First-principles data

Within DFT (r2SCAN), an ultrathin sheet of Ga3STe2 is found to have an electron affinity of 3.49 eV.
ordered Rb2Se0.5S0.5 (space group P4/mmm) was studied in DFT (PBEsol), where its mean electron mass equals 0.32 m_e.
Cl substituting for Se in YSe (space group I4/mmm) (under -2.4% of biaxial strain in the (001) plane, 1 in 16) was studied in DFT (PBEsol), where its density of states within about 0.4 eV of the Fermi level equals 0.493 states/eV per atom.
Within DFT (PBEsol), face-centered cubic Au(311) (6.2 Å film) is found to have a density of states within about 0.2 eV of the Fermi level of 0.312 states/eV per atom.
AsGaInN (space group P3m1) was studied in DFT (PBEsol), where its energy of formation equals -0.11 eV/atom.
A film with its surfaces parallel to the (110) planes of Al2Cu (about 12 Å thick, with In for the outermost Al) was studied in DFT (PBEsol), where its calculated band gap equals 0.00 eV.
FePtNi6 (space group Fm-3m) was studied in DFT (PBEsol), where its bulk modulus equals 232 GPa.
An ultrathin sheet of S4SnV (space group C2/m) (1 layer) was studied in DFT-LDA, where its density of states within about 0.2 eV of the Fermi level equals 0.436 states/eV per atom, its spin polarisation near the Fermi level equals 47.04 % and its largest spin moment on one atom equals 0.820 μB.
Cu substituting for Be in BeO2Zn (space group P3m1) (1 in 9) was studied in PET-OMat-S (machine-learned potential), where its substitution energy equals 4.28 eV.
Within rev-vdW-DF2, a neutral Ni-on-Te antisite in 1T-NiTe2 (space group P-3m1) (27-atom cell) is found to have a density of states within about 0.4 eV of the Fermi level of 0.534 states/eV per atom.
Within DFT (PBE), zinc-blende AlP(110) (5.8 Å film) is found to have a mean distance to the nearest neighbour of 2.353 Å, a distance between the film's outermost nuclei of 4.256 Å and a shortest distance between two atoms of 2.333 Å.
Within HSE06@PBE, ordered GaP0.4As0.6(100) (space group Imm2) (7.9 Å film) is found to have an electron affinity of 3.80 eV.